Q: What does r²SCAN give for the (10-11) facet of Ni6Ge2Si (P-62m) (treated as non-magnetic)?
A: The work function is 4.64 eV.

Task: estimate the r²SCAN result for Zr5N6 (R-3m).
Answer: volume 13.4 Å³ per atom

Q: What does r2SCAN+rVV10 give for Rb2PtP2 (Cmcm)?
A: The magnetic moment is 0.00 μB per atom.

Q: What does r2SCAN+rVV10 give for the (111) facet of Li2AgAs (Cmcm)?
A: The surface energy is 0.67 J/m².

Task: estimate the the study of a defect in HSE06 (on r2SCAN+rVV10's structures) result for Zr on Sc's site in ScCl3 (P63/mmc).
Answer: dopant donor level below the conduction-band bottom, by HSE06 1.10 eV and defect's deepest level by HSE06, from the nearer band edge 1.10 eV

Q: What does r²SCAN give for Ca3Y7Ge6 (P312)?
A: The bulk modulus is 63 GPa.

Q: What does r²SCAN give for the (0001) surface of MgAl2Ge2 (P-3m1) (slab: large)?
A: The adsorption energy of H by r2SCAN is -0.14 eV, the adsorption energy of N by r2SCAN is 0.09 eV and the adsorption energy of H less that of N by r2SCAN is -0.23 eV.

Q: What does r²SCAN give for the (20-1) surface of Li4Ca3AlPN6 (P2/m)?
A: The surface energy is 0.72 J/m².

Task: estimate the r²SCAN result for Ni8Pd (I4/mmm).
Answer: volume 11.1 Å³ per atom

Task: estimate the r2SCAN+rVV10 result for NaLaTe2 (R-3m).
Answer: formation energy -1.65 eV per atom

Q: What does r²SCAN give for Ni5RuPt4 (Cmmm)?
A: The density is 14.95 g/cm³, the energy above competing phases is 47 meV/atom, the cohesive energy is 5.29 eV/atom and the states at Fermi level is 0.97 per eV per atom.

Task: estimate the r2SCAN+rVV10 result for the (0001) facet of TlNb8P4Se8 (P-6m2).
Answer: surface energy 0.18 J/m²

Q: What does r2SCAN+rVV10 give for Cs4MgO3 (P-1)?
A: The magnetic moment is 0.00 μB per atom.

Q: What does r²SCAN give for the (21-3) facet of Sc13Ru7IrPt6Si (P1)?
A: The surface energy is 1.91 J/m².

Task: estimate the r²SCAN result for HoPt3 (Pm-3m).
Answer: formation energy -1.12 eV per atom

Q: What does r2SCAN+rVV10 give for Cs2Cu2TiGeO6 (P2/c)?
A: The magnetic moment is 0.00 μB per atom.

Q: What does r2SCAN+rVV10 give for LiN3O4·2H2O (C2/c)?
A: The depth of the self-trapped hole's level is 2.57 eV and the hole self-trapping energy is 1.32 eV.

Q: What does r²SCAN give for the (023) facet of Mo3NiPt2 (Pmmn) (treated as non-magnetic)?
A: The work function is 4.71 eV.

Q: What does a hydrogen-like model (on r2SCAN+rVV10's band mass) give for S-site Cl (Cl(S)) in KSc3S5 (Pnma) (remark: a hydrogen-like estimate)?
A: The defect's donor level, below the conduction-band bottom is 0.06 eV and the defect's deepest level, from the nearer band edge is 0.06 eV.

Task: estimate the r²SCAN result for NiPtP4 (P21/c).
Answer: density 7.15 g/cm³, energy above competing phases 29 meV/atom and cohesive energy 4.57 eV/atom

Task: estimate the HSE06, as a correction to r2SCAN+rVV10 result for the (211) surface of YMoB4 (Pbam).
Answer: ionisation energy by HSE06 at the most stable face 4.36 eV and electron affinity by HSE06 3.84 eV

Task: estimate the r²SCAN result for LaZr2N3 (P63/mmc).
Answer: bulk modulus 209 GPa

Task: estimate the HSE result for BaAu2O4 (Cmmm).
Answer: calculated least direct gap 3.53 eV, calculated band gap with spin-orbit coupling 3.15 eV, density 7.94 g/cm³ and energy above competing phases 63 meV/atom

Q: What does r²SCAN give for Ca3Sc8ThO16 (Pmn2_1)?
A: The formation energy is -3.63 eV per atom.

Task: estimate the r²SCAN result for ordered Cd0.125Zn0.875Se (F-43m).
Answer: volume 23.5 Å³ per atom

Task: estimate the GGA-PBEsol result for the (001) facet of Ta4Rh9Pt7 (P4/mmm).
Answer: surface energy 2.24 J/m²

Q: What does DFT-LDA give for PtAlO2 (R-3m)?
A: The formation energy is -2.29 eV per atom.

Q: What does r²SCAN give for the (110) facet of TiNbTc (I4mm)?
A: The work function is 4.45 eV.

Task: estimate the r2SCAN+rVV10 result for sulvanite-type Cu3TaSe4.
Answer: formation energy -0.57 eV per atom

Task: estimate the r2SCAN+U+rVV10 result for the (011) surface of Cu(HSO4)2 (P21/c).
Answer: ionization energy 8.67 eV

Task: estimate the r2SCAN+rVV10 result for RhPt2 (P-3m1) (remark: the magnetic order is undecided).
Answer: magnetic moment 0.00 μB per atom

Task: estimate the r²SCAN result for NdBeSiBN4 (P31c).
Answer: formation energy -1.42 eV per atom